When a Ga atom (bonded to 4 O; 3.09 Å from the defect) at interstitial H (charge +1; as a hydroxyl; nearest metals Zn at 2.3 Å, Ga at 2.4 Å, Ga at 2.9 Å, Zn at 3.0 Å and Ga at 3.1 Å) in amorphous Ga-Zn-O with Ga:Zn = 2:1 is calculated with DFT-r2SCAN (remark: such values missed their lab check; a learned potential made the glass; includes a lasting rearrangement of the glass), the NQCC C_Q for Ga-71 is -12.4 MHz and the EFG asymmetry parameter η is 0.24.
We ran LAK on r2SCAN geometries on a Ga atom (bonded to 4 O; to 5 O without the defect; 2.05 Å from the defect) at an O vacancy (charge +2; the missing O was bonded to 2 Ga and 1 Zn; nearest metals Ga at 2.0 Å, Ga at 2.3 Å, Ga at 2.6 Å, Zn at 2.7 Å and In at 3.4 Å) in amorphous In-Ga-Zn oxide (In:Ga:Zn = 1:4:1) (remark: such values missed their lab check; a learned potential made the glass; includes a lasting rearrangement of the glass) and found that its NQCC C_Q for Ga-71 is 25.0 MHz.
We ran HSE06 on r2SCAN geometries on a Ga atom (bonded to 4 O; 3.19 Å from the defect) at interstitial H (charge -1; as H on metal; nearest metals Zn at 1.7 Å, Ga at 1.8 Å, Zn at 3.1 Å, Zn at 3.2 Å and Ga at 3.2 Å) in amorphous Ga-Zn-O with Ga:Zn = 1:1 (remark: such values missed their lab check; a learned potential made the glass; usually not the lowest form at this charge) and found that its NQCC C_Q for Ga-71 is 17.7 MHz.
We ran HSE06 on r2SCAN geometries on a Ga atom (bonded to 4 O at 1.83 to 1.91 Å) in amorphous In-Ga oxide (In:Ga = 1:2) (defect-free, quenched sample 8) (remark: such values missed their lab check; a learned potential made the glass) and found that its NQCC C_Q for Ga-71 is 16.5 MHz.
When a Ga atom (bonded to 4 O; 3.66 Å from the defect) at an O vacancy (charge +2; the missing O was bonded to 1 In and 2 Ga; nearest metals Ga at 2.1 Å, Ga at 2.2 Å, In at 2.3 Å, Ga at 3.2 Å and In at 3.5 Å) in amorphous In-Ga-O with In:Ga = 2:1 is calculated with DFT-r2SCAN (remark: such values missed their lab check; a learned potential made the glass), the NQCC C_Q for Ga-71 is -21.8 MHz and the EFG asymmetry parameter η is 0.79.
When a Ga atom (bonded to 4 O at 1.81 to 1.85 Å) in amorphous In-Ga-Zn-O (In:Ga:Zn = 2:1:3) (quenched structure 4, no defects) is calculated with DFT-r2SCAN (remark: such values missed their lab check; a learned potential made the glass), the NQCC C_Q for Ga-71 is 13.7 MHz and the EFG asymmetry parameter η is 0.79.
We ran HSE06 on r2SCAN geometries on a Ga atom (bonded to 5 O at 1.86 to 2.02 Å) (the 2nd highest in coupling of 3 such) in amorphous In-Ga-O with In:Ga = 1:5 (quenched structure 7, no defects) (remark: such values missed their lab check; a learned potential made the glass) and found that its NQCC C_Q for Ga-71 is 11.1 MHz.
We ran HSE06 on r2SCAN geometries on a Ga atom (bonded to 4 O; 3.76 Å from the defect) at interstitial H (charge -1; as a hydroxyl; nearest metals Zn at 2.5 Å, Zn at 2.5 Å, Ga at 2.6 Å, Ga at 2.6 Å and Ga at 2.9 Å) in amorphous In-Ga-Zn-O (In:Ga:Zn = 1:2:1) (remark: such values missed their lab check; a learned potential made the glass; metals trap two of the electrons, and in HSE06 such forms are almost never as stable as charge +1; includes a lasting rearrangement of the glass) and found that its NQCC C_Q for Ga-71 is 14.7 MHz.
We ran HSE06 on r2SCAN geometries on a Ga atom (bonded to 4 O at 1.82 to 1.87 Å) in amorphous In-Ga-Zn-O (In:Ga:Zn = 2:3:1) (quenched structure 4, no defects) (remark: such values missed their lab check; a learned potential made the glass) and found that its NQCC C_Q for Ga-71 is 16.6 MHz.
We ran DFT-r2SCAN on a Ga atom (neighbours O at 1.81, 1.82 and 1.93 Å; H at 1.60 Å; nearest metal Ga at 3.05 Å; 1.6 Å from the defect) at an O vacancy holding one H (charge +1; as H on metal; the missing O was bonded to 1 In, 1 Ga and 1 Zn; nearest metals Ga at 1.7 Å, In at 2.3 Å, Zn at 2.4 Å, In at 3.3 Å and Zn at 3.3 Å) in amorphous In-Ga-Zn-O (In:Ga:Zn = 2:1:2) (remark: such values missed their lab check; a learned potential made the glass) and found that its NQCC C_Q for Ga-71 is 23.8 MHz and its EFG asymmetry parameter η is 0.49.
When a Ga atom (bonded to 5 O; 3.59 Å from the defect) at an O vacancy (charge 0; the missing O was bonded to 2 In and 2 Ga; nearest metals Ga at 1.3 Å, In at 1.9 Å, In at 2.2 Å, Ga at 2.6 Å and Ga at 3.6 Å) in amorphous In-Ga oxide (In:Ga = 1:1) is calculated with LAK on r2SCAN geometries (remark: such values missed their lab check; a learned potential made the glass), the NQCC C_Q for Ga-71 is -20.5 MHz.
When a Ga atom (bonded to 5 O; 3.72 Å from the defect) at an O vacancy with one H 2.3 Å away (charge -1; as H on metal; the missing O was bonded to 3 Ga; the metals nearest to the vacant site are Ga at 1.0 Å, Ga at 1.7 Å, Ga at 3.0 Å, Ga at 3.5 Å and Ga at 3.6 Å) in amorphous Ga2O3 is calculated with HSE06 on r2SCAN geometries (remark: such values missed their lab check; a learned potential made the glass; metals trap two of the electrons; includes a lasting rearrangement of the glass; the sign means little, as η is near 1), the NQCC C_Q for Ga-71 is -15.1 MHz.
We ran HSE06 on r2SCAN geometries on a Ga atom (bonded to 4 O; 3.61 Å from the defect) at interstitial H (charge -1; as H on metal; nearest metals Zn at 1.7 Å, Zn at 1.8 Å, Zn at 1.9 Å, Zn at 2.6 Å and Zn at 3.3 Å) in amorphous Ga-Zn-O with Ga:Zn = 1:2 (remark: such values missed their lab check; a learned potential made the glass; usually not the lowest form at this charge) and found that its NQCC C_Q for Ga-71 is -3.9 MHz.
When a Ga atom (bonded to 4 O; 3.22 Å from the defect) at an O vacancy with one H 2.4 Å away (charge -1; as H on metal; the missing O was bonded to 4 Zn; the metals nearest to the vacant site are Zn at 1.6 Å, Zn at 1.6 Å, Zn at 1.8 Å, Zn at 2.3 Å and Zn at 3.2 Å) in amorphous Ga-Zn-O with Ga:Zn = 1:5 is calculated with HSE06 on r2SCAN geometries (remark: such values missed their lab check; a learned potential made the glass; the structure isn't a minimum in HSE06; it may ionize in a larger cell; metals trap two of the electrons, and in HSE06 such forms are almost never as stable as charge +1), the NQCC C_Q for Ga-71 is -15.3 MHz.
We ran DFT-r2SCAN on a Ga atom (bonded to 4 O; 3.06 Å from the defect) at interstitial H (charge +1; as a hydroxyl; nearest metals In at 2.6 Å, Zn at 2.7 Å, In at 2.8 Å, In at 2.8 Å and Ga at 2.9 Å) in amorphous In-Ga-Zn-O (In:Ga:Zn = 5:1:6) (remark: such values missed their lab check; a learned potential made the glass) and found that its NQCC C_Q for Ga-71 is -16.6 MHz and its EFG asymmetry parameter η is 0.73.
We ran LAK on r2SCAN geometries on a Ga atom (with a share of the trapped electrons; neighbours O at 1.89, 1.90 and 1.94 Å; nearest metal Ga at 2.49 Å; 1.51 Å from the defect) at an O vacancy (charge 0; the missing O was bonded to 3 Ga; nearest metals Ga at 1.5 Å, Ga at 1.5 Å, Ga at 2.4 Å, Ga at 2.9 Å and Ga at 3.3 Å) in amorphous Ga-Zn-O with Ga:Zn = 5:1 (remark: such values missed their lab check; a learned potential made the glass) and found that its NQCC C_Q for Ga-71 is -21.7 MHz and its EFG asymmetry parameter η is 0.23.
When a Ga atom (bonded to 4 O at 1.82 to 1.90 Å) in amorphous In-Ga-Zn-O (In:Ga:Zn = 10:1:1) (quenched structure 5, no defects) is calculated with HSE06 on r2SCAN geometries (remark: such values missed their lab check; a learned potential made the glass), the NQCC C_Q for Ga-71 is 19.7 MHz.
When a Ga atom (neighbours O at 1.88, 1.94, 1.99, 2.14 and 2.19 Å; H at 1.73 Å; nearest metal In at 2.89 Å; 1.73 Å from the defect) at interstitial H (charge -1; as H on metal; nearest metals Ga at 1.7 Å, Ga at 1.9 Å, Ga at 2.8 Å, Ga at 2.9 Å and In at 3.3 Å) in amorphous In-Ga-Zn oxide (In:Ga:Zn = 3:2:1) is calculated with HSE06 on r2SCAN geometries (remark: such values missed their lab check; a learned potential made the glass; usually not the lowest form at this charge), the NQCC C_Q for Ga-71 is -21.3 MHz and the EFG asymmetry parameter η is 0.41.
We ran HSE06 on r2SCAN geometries on a Ga atom (bonded to 5 O at 1.87 to 2.14 Å) in amorphous InGaZnO4 (cooled at 3 K/ps) (defect-free, quenched sample 6) (remark: such values missed their lab check; a learned potential made the glass) and found that its NQCC C_Q for Ga-71 is -18.0 MHz.
When a Ga atom (bonded to 4 O at 1.84 to 1.90 Å) in amorphous In-Ga-Zn-O (In:Ga:Zn = 4:1:1) (quenched structure 6, no defects) is calculated with HSE06 on r2SCAN geometries (remark: such values missed their lab check; a learned potential made the glass), the NQCC C_Q for Ga-71 is 18.4 MHz.
When a Ga atom (bonded to 6 O; 2.93 Å from the defect) at interstitial H (charge -1; as H on metal; nearest metals In at 1.8 Å, In at 2.3 Å, Ga at 2.4 Å, Ga at 2.6 Å and Ga at 2.9 Å) in amorphous In-Ga oxide (In:Ga = 3:1) is calculated with LAK on r2SCAN geometries (remark: such values missed their lab check; a learned potential made the glass; it may ionize in a larger cell; usually not the lowest form at this charge; the sign means little, as η is near 1), the NQCC C_Q for Ga-71 is -14.2 MHz.
When a Ga atom (bonded to 3 O; to 4 O without the defect; 2.41 Å from the defect) at an O vacancy holding one H (charge +1; as H on metal; the missing O was bonded to 2 Ga and 1 Zn; nearest metals Ga at 1.7 Å, Zn at 2.1 Å, Ga at 2.4 Å, Zn at 3.5 Å and Zn at 3.6 Å) in amorphous In-Ga-Zn-O (In:Ga:Zn = 1:1:2) is calculated with DFT-r2SCAN (remark: such values missed their lab check; a learned potential made the glass), the NQCC C_Q for Ga-71 is 59.6 MHz and the EFG asymmetry parameter η is 0.20.
When a Ga atom (bonded to 4 O; 3.93 Å from the defect) at interstitial H (charge -1; as H on metal; nearest metals Zn at 1.7 Å, In at 1.9 Å, Zn at 2.5 Å, Ga at 2.9 Å and In at 3.2 Å) in amorphous In-Ga-Zn-O (In:Ga:Zn = 5:1:3) is calculated with LAK on r2SCAN geometries (remark: such values missed their lab check; a learned potential made the glass; usually not the lowest form at this charge), the NQCC C_Q for Ga-71 is 20.7 MHz.